Simulation summary

r²SCAN+rVV10 predicts that the etch step (*N)2(*NH)SiF + HCl(g) + NH3(g) → (*N)2SiClF···*NH2 + NH3(g) (HCl adding across the Si-N back bond (to *NH), with NH3 as the proton's relay) on β-Si3N4(0001) (NH2: 6.0 nm⁻², NH: 6.0 nm⁻²) (computational cell spanning 1.50 nm² in the surface plane) (remark: not checked against measurements; a proton is already shared or passed in the adsorbed state) has a total binding energy of the two coadsorbed reactants relative to the free molecules and surface (negative if bound) of -1.74 eV.

HSE06-D3(BJ)//r²SCAN+rVV10 with a ωB97M-V cluster correction gives the etch step (*O)SiF2(CH3) + HF(g) + H2O(g) → *OH + H2O(g) + SiF3(CH3)(g) (HF breaking the last Si-O back bond, with H2O as the proton's relay) on α-cristobalite SiO2(101) with 4.9 single silanols per nm² (1.63 nm² cell) (remark: not checked against measurements) a total binding energy of the two coadsorbed reactants relative to the free molecules and surface (negative if bound) of -1.30 eV, a ΔE_rxn with reactants and products at infinite separation of 0.04 eV, a reaction energy from separated reactants to adsorbed products of -0.99 eV and an energy required to desorb both gaseous products of 1.03 eV.